DFT results

Cd3HgTe4 (No. 8), +1% biaxial strain in the (100) plane / PBEsol / energy difference ΔE with respect to the unstrained lattice: 1.357 meV per atom / mean biaxial stress (tension positive): 0.706 GPa